Calculated properties

According to B3LYP, lakargiite (CaZrO3) has an elastic stiffness coefficient c33 of 270 GPa, an elastic stiffness coefficient c44 of 84.8 GPa and an elastic stiffness coefficient c66 of 93.8 GPa.

At the BEEF-vdW level, ZnAl2O4 spinel (Fd-3m, #227) shows an elastic stiffness coefficient c33 of 273 GPa, an elastic stiffness coefficient c44 of 139 GPa and an elastic stiffness coefficient c66 of 139 GPa. Experimentally, ZnAl2O4 (Fd-3m) has a C44 of 139 GPa (spinel, single crystal, 298 K, Brillouin scattering).

At the SCAN level, NaCl-type YSb shows an elastic stiffness coefficient c33 of 148 GPa, an elastic stiffness coefficient c44 of 27.5 GPa and an elastic stiffness coefficient c66 of 27.5 GPa.

According to rev-vdW-DF2, spinel ZnGa2O4 (Fd-3m) has an elastic stiffness coefficient c33 of 242 GPa, an elastic stiffness coefficient c44 of 109 GPa and an elastic stiffness coefficient c66 of 109 GPa.